Computed values

* yttrium barium copper oxide (Pmmm): r²SCAN plasma frequency 2.26 eV, rms Fermi velocity 3.74 ×10⁵ m/s, resistivity times mean free path 37.3 ×10⁻¹⁶ Ω m², lowest plasma frequency 0.48 eV, highest plasma frequency 3.39 eV, resistivity times mean free path along best axis 17.5 ×10⁻¹⁶ Ω m² [measured: plasma energy = 3 eV (ceramic, from integral of optical conductivity, infrared reflectivity)]
* Sc8RhAu2 (C2/m): r²SCAN plasma frequency 1.36 eV, rms Fermi velocity 2.00 ×10⁵ m/s, resistivity times mean free path 57.2 ×10⁻¹⁶ Ω m², lowest plasma frequency 1.29 eV, highest plasma frequency 1.47 eV, resistivity times mean free path along best axis 52.1 ×10⁻¹⁶ Ω m²
* TiO (P1): r2SCAN+U plasma frequency 0.45 eV, rms Fermi velocity 1.53 ×10⁵ m/s, resistivity times mean free path 383 ×10⁻¹⁶ Ω m², lowest plasma frequency 0.35 eV, highest plasma frequency 0.54 eV, resistivity times mean free path along best axis 293 ×10⁻¹⁶ Ω m²
* YSc2Rh9 (R-3m): r²SCAN plasma frequency 4.01 eV, rms Fermi velocity 3.38 ×10⁵ m/s, resistivity times mean free path 11.1 ×10⁻¹⁶ Ω m², lowest plasma frequency 3.43 eV, highest plasma frequency 4.27 eV, resistivity times mean free path along best axis 10.3 ×10⁻¹⁶ Ω m²
* Fe8Ni (I4/mmm): r²SCAN plasma frequency 6.03 eV, rms Fermi velocity 6.43 ×10⁵ m/s, resistivity times mean free path 10.6 ×10⁻¹⁶ Ω m², lowest plasma frequency 5.95 eV, highest plasma frequency 6.19 eV, resistivity times mean free path along best axis 9.08 ×10⁻¹⁶ Ω m²
* Ni5CuGa2 (Pbam): r²SCAN plasma frequency 3.32 eV, rms Fermi velocity 2.72 ×10⁵ m/s, resistivity times mean free path 15.4 ×10⁻¹⁶ Ω m², lowest plasma frequency 3.05 eV, highest plasma frequency 3.47 eV, resistivity times mean free path along best axis 14.2 ×10⁻¹⁶ Ω m²
* Ba3Ru4Ga4 (I-43m): r²SCAN plasma frequency 1.17 eV, rms Fermi velocity 2.21 ×10⁵ m/s, resistivity times mean free path 86.8 ×10⁻¹⁶ Ω m²
* Sc4Ru2CuSn (R-3m): r²SCAN plasma frequency 3.63 eV, rms Fermi velocity 3.96 ×10⁵ m/s, resistivity times mean free path 16.4 ×10⁻¹⁶ Ω m², lowest plasma frequency 3.62 eV, highest plasma frequency 3.64 eV, resistivity times mean free path along best axis 16.3 ×10⁻¹⁶ Ω m²
* CrCo5Ir6 (Immm): r²SCAN plasma frequency 5.30 eV, rms Fermi velocity 3.64 ×10⁵ m/s, resistivity times mean free path 7.23 ×10⁻¹⁶ Ω m², lowest plasma frequency 4.80 eV, highest plasma frequency 5.77 eV, resistivity times mean free path along best axis 6.06 ×10⁻¹⁶ Ω m²
* Cr2Ni3Rh4 (C2/m): r²SCAN plasma frequency 4.03 eV, rms Fermi velocity 3.01 ×10⁵ m/s, resistivity times mean free path 10.0 ×10⁻¹⁶ Ω m², lowest plasma frequency 3.61 eV, highest plasma frequency 4.32 eV, resistivity times mean free path along best axis 9.05 ×10⁻¹⁶ Ω m²
* V6PdGa (Pm-3): r²SCAN plasma frequency 2.20 eV, rms Fermi velocity 1.62 ×10⁵ m/s, resistivity times mean free path 18.5 ×10⁻¹⁶ Ω m²
* FePd2Pt6 (P4_2/mnm): r²SCAN plasma frequency 5.20 eV, rms Fermi velocity 4.35 ×10⁵ m/s, resistivity times mean free path 9.34 ×10⁻¹⁶ Ω m², lowest plasma frequency 5.14 eV, highest plasma frequency 5.32 eV, resistivity times mean free path along best axis 8.91 ×10⁻¹⁶ Ω m²
* BiCu6S6 (Cm): r²SCAN plasma frequency 2.62 eV, rms Fermi velocity 2.91 ×10⁵ m/s, resistivity times mean free path 21.7 ×10⁻¹⁶ Ω m², lowest plasma frequency 1.53 eV, highest plasma frequency 3.45 eV, resistivity times mean free path along best axis 12.5 ×10⁻¹⁶ Ω m²
* Nb5Al2C3 (R-3m): r²SCAN plasma frequency 3.30 eV, rms Fermi velocity 4.43 ×10⁵ m/s, resistivity times mean free path 22.8 ×10⁻¹⁶ Ω m², lowest plasma frequency 1.27 eV, highest plasma frequency 3.94 eV, resistivity times mean free path along best axis 16.2 ×10⁻¹⁶ Ω m²
* CaPd2Zn2 (I4/mmm): r²SCAN plasma frequency 5.28 eV, rms Fermi velocity 7.96 ×10⁵ m/s, resistivity times mean free path 15.0 ×10⁻¹⁶ Ω m², lowest plasma frequency 4.39 eV, highest plasma frequency 5.68 eV, resistivity times mean free path along best axis 13.4 ×10⁻¹⁶ Ω m²
* ScFe4In (F-43m): r²SCAN plasma frequency 3.11 eV, rms Fermi velocity 2.55 ×10⁵ m/s, resistivity times mean free path 16.4 ×10⁻¹⁶ Ω m², spin polarisation of current 58 %